Computed values

Calculations on the step in which adsorbed CHCHCHC and adsorbed O react to give adsorbed CCHCHC and adsorbed OH on Rh(100) with rev-vdW-DF2 yield a carbon-hydrogen distance in the activated complex (bond being broken) of 1.35 Å, a TS H···O distance (bond formation) of 1.34 Å, a transition-state imaginary-mode wavenumber with immobile slab atoms, sign dropped of 1559 cm^-1, a q_Bader(ads) at the TS of -1.17 e and a zero-point vibrational energy correction to the forward reaction barrier of -0.11 eV.

With rev-vdW-DF2, we obtain for the reaction (MeCp)* → cyclo[C(CH2)CHCHCHCH]* + H* on Al-terminated D023-ZrAl3(110) a carbon-hydrogen distance in the activated complex (bond being broken) of 1.76 Å, a transition-state imaginary-mode wavenumber with immobile slab atoms, sign dropped of 1024 cm^-1, a q_Bader(ads) at the TS of -1.54 e and a zero-point vibrational energy correction to the forward reaction barrier of -0.21 eV.

Calculations on CHCHCHCHCCHCH(ads) → CHCHCCHCHCHC(ads) + H(ads) on NiSi(010) (Ni/Si termination, b < a < c) with rev-vdW-DF2 yield a carbon-hydrogen distance in the activated complex (bond being broken) of 1.56 Å, a transition-state imaginary-mode wavenumber with immobile slab atoms, sign dropped of 1011 cm^-1, a q_Bader(ads) at the TS of -2.88 e and a zero-point vibrational energy correction to the forward reaction barrier of -0.14 eV.

With rev-vdW-DF2, we obtain for the reaction CH2* → CH* + H* on Sc/Si-terminated ScSi(010) (axes c < a < b) a carbon-hydrogen distance in the activated complex (bond being broken) of 1.65 Å, a transition-state imaginary-mode wavenumber with immobile slab atoms, sign dropped of 1075 cm^-1, a q_Bader(ads) at the TS of -1.85 e and a zero-point vibrational energy correction to the forward reaction barrier of -0.14 eV.

With rev-vdW-DF2, we obtain for the reaction MoCp(CO)2(NO)* + O* → Mo(cyclo[CCHCHCHCH])(CO)2(NO)* + OH* on Mo(110) precovered with 11.4 O per nm² (slab area 1.75 × 10⁻¹⁴ cm² per cell) (remark: the layer has a lower arrangement that the search missed; the layer rearranges into a higher form than its reference, and a lower one may exist) a carbon-hydrogen distance in the activated complex (bond being broken) of 1.45 Å, a TS H···O distance (bond formation) of 1.12 Å, a transition-state imaginary-mode wavenumber with immobile slab atoms, sign dropped of 764 cm^-1, a q_Bader(ads) at the TS of -1.74 e and a zero-point vibrational energy correction to the forward reaction barrier of -0.12 eV.

Calculations on the reaction Co(tmeda)Cl2* → Co(CH3N(CH2)CH2CH2N(CH3)CH3)Cl2* + H* on Si-terminated CoSi2(111) precovered with 6.1 Co per nm² (1.49 nm² cell, tmeda: tetramethylethylenediamine) with rev-vdW-DF2 (remark: the barrier may be too high, as the path starts above the reactants' lowest state) yield a carbon-hydrogen distance in the activated complex (bond being broken) of 1.55 Å, a transition-state imaginary-mode wavenumber with immobile slab atoms, sign dropped of 728 cm^-1, a q_Bader(ads) at the TS of -0.37 e and a zero-point vibrational energy correction to the forward reaction barrier of -0.09 eV.

Calculations on the reaction CH3CH2CHC* → CH3CHCHC* + H* on Si-terminated hexagonal MoSi2(10-11) with rev-vdW-DF2 yield a carbon-hydrogen distance in the activated complex (bond being broken) of 1.72 Å, a transition-state imaginary-mode wavenumber with immobile slab atoms, sign dropped of 897 cm^-1, a q_Bader(ads) at the TS of -1.63 e and a zero-point vibrational energy correction to the forward reaction barrier of -0.23 eV.

Calculations on HfN(100), Hf/N-terminated: cyclo[CH₂CH₂CH₂CHCH]* → cyclo[CH₂CH₂CHCHCH]* + H* with rev-vdW-DF2 yield a carbon-hydrogen distance in the activated complex (bond being broken) of 1.70 Å, a transition-state imaginary-mode wavenumber with immobile slab atoms, sign dropped of 750 cm^-1, a q_Bader(ads) at the TS of -1.15 e and a zero-point vibrational energy correction to the forward reaction barrier of -0.14 eV.

Calculations on the reaction CpH* → (Cp)* + H* on Al-terminated NiAl(100) with rev-vdW-DF2 yield a carbon-hydrogen distance in the activated complex (bond being broken) of 1.65 Å, a transition-state imaginary-mode wavenumber with immobile slab atoms, sign dropped of 658 cm^-1, a q_Bader(ads) at the TS of -1.50 e and a zero-point vibrational energy correction to the forward reaction barrier of -0.14 eV.

With rev-vdW-DF2, we obtain for the step in which adsorbed CCHCH₂O and adsorbed O react to give adsorbed CCHCHO and adsorbed OH on Pt(111) a carbon-hydrogen distance in the activated complex (bond being broken) of 1.29 Å, a TS H···O distance (bond formation) of 1.43 Å, a transition-state imaginary-mode wavenumber with immobile slab atoms, sign dropped of 1158 cm^-1, a q_Bader(ads) at the TS of -0.96 e and a zero-point vibrational energy correction to the forward reaction barrier of -0.15 eV.

With rev-vdW-DF2, we obtain for the reaction EtCpH* → (EtCp)* + H* on Ir(100) (EtCpH: 1-ethylcyclopentadiene) a carbon-hydrogen distance in the activated complex (bond being broken) of 1.45 Å, a transition-state imaginary-mode wavenumber with immobile slab atoms, sign dropped of 740 cm^-1, a q_Bader(ads) at the TS of -0.06 e and a zero-point vibrational energy correction to the forward reaction barrier of -0.14 eV.

Calculations on CH₃CHCHC* → CH₃CCHC* + H* on Al/Ru-terminated RuAl(110) with rev-vdW-DF2 yield a carbon-hydrogen distance in the activated complex (bond being broken) of 1.54 Å, a transition-state imaginary-mode wavenumber with immobile slab atoms, sign dropped of 796 cm^-1, a q_Bader(ads) at the TS of -1.41 e and a zero-point vibrational energy correction to the forward reaction barrier of -0.15 eV.